{"formula": "free-standing brookite TiO2 nanosheet with (100) faces and 6 cation layers", "case": "indexed on a 9.2 × 5.4 × 5.1 Å cell, with 3 H2O taken up on each face per 28 Å² cell", "xc": "r²SCAN on r²SCAN+rVV10 geometries", "remark": "the same calculation in r2SCAN+rVV10 missed its lab check", "surface energy (mean of both faces, relative to the crystal and free H2O at 0 K) [J/m^2]": -0.56, "[E(slab + n H2O) − E(bare slab) − n E(H2O)]/n [eV]": -0.991}
{"formula": "amorphous Zn2SiO4 with one added Cu atom", "case": "charge +2, mean over cells", "xc": "r2SCAN meta-GGA", "remark": "a learned potential made the glass", "QTAIM charge of Cu at the transition state of migration [e]": 1.10, "N↑ − N↓ at the saddle point of migration [μB]": 1, "shortest interatomic distance to Cu at the migration transition state [Å]": 1.85, "transition-state strain energy of the glass matrix for migration [eV]": 3.62}
{"formula": "free-standing (111) slab of polar orthorhombic (Pca21) ZrO2 with 4 cation layers", "case": "polar axis c, 1×2 cell, with 1 × (O²⁻ added on the positive face and O²⁻ taken off on the negative face) per 92 Å² cell", "xc": "one-shot HSE06 on r²SCAN+rVV10 orbitals and geometries", "remark": "not checked against measurements", "surface energy (mean of both faces) [J/m^2]": 1.19, "energy difference E − Em (m: bulk monoclinic P21/c phase) [meV per cation]": 487.4, "energy of the parent bulk crystal relative to the bulk monoclinic (P21/c) phase [meV per cation]": 62.4, "reaction energy per pair of charges placed on the surfaces, relative to the clean slab (negative if favourable) [eV]": -0.326, "ΔIP vs. bare film (bulk VBM reference, mean of both surfaces) [eV]": -0.17}
{"formula": "atomic N on the Mo(111) surface", "case": "1.9 N atoms/nm², most stable site", "xc": "rev-vdW-DF2", "Δz of N from the topmost clean-surface atoms (positive outward) [Å]": 0.36, "distance from the nitrogen atom to its nearest molybdenum neighbor [Å]": 2.05, "QTAIM charge of N [e]": -1.26}
{"formula": "zinc-blende ZnSe", "sg": "F-43m", "case": "Hf on Zn's site", "xc": "DD-RSH-CAM", "d_min(Hf–Se), q = +2 [Å]": 2.50, "distance of the Hf atom from the lattice site, charge +2 [Å]": 0.07, "d_min(Hf–Se), q = +1 [Å]": 2.57, "distance of the Hf atom from the lattice site, charge +1 [Å]": 0.05, "d_min(Hf–Se), q = 0 [Å]": 2.58, "distance of the Hf atom from the lattice site, charge 0 [Å]": 0.01}
{"formula": "the gas-phase dissociative electron attachment e⁻ + SnCl3(NSi2H6) → SnCl2(NSi2H6) + Cl⁻", "xc": "ωB97M-V//ωB97X-D3(BJ)", "remark": "not checked against measurements", "thermochemical reaction threshold ΔE(0 K) [eV]": 0.06}
{"formula": "amorphous Al2O3 with 7.2 OH/nm²", "case": "tricarbonyl(trimethylenemethane)ruthenium adsorbed on a full inhibitor layer of acetylacetone (enol) (bound by Hacac + OH* → C5H7O2* + H2O; 3.6 per nm²), less one molecule per cell,, 1.11 nm² cell, gas at 10 Pa", "xc": "transition-state theory on rev-vdW-DF2//r²SCAN+rVV10", "remark": "not checked against measurements; one patch of a glass that a learned potential made; the slab has a lower form; with estimated vibrations", "log10 of the equilibrium fractional coverage by the intact molecule at 250 °C, ignoring reactions": -11.0}
{"formula": "Al2O3 on the Ga-terminated (001) face of GaAs", "case": "O atom (bonded to 2 Al at 1.69 to 1.71 Å with an angle of 157°; 1.9 Å into the amorphous Al2O3 from the interface) in a stack", "xc": "HSE06 ΔSCF", "remark": "atoms' shifts narrowly missed their lab check; one small model of the interface", "O 1s XPS peak shift towards higher binding energy from the average position inside the amorphous Al2O3 [eV]": -2.16}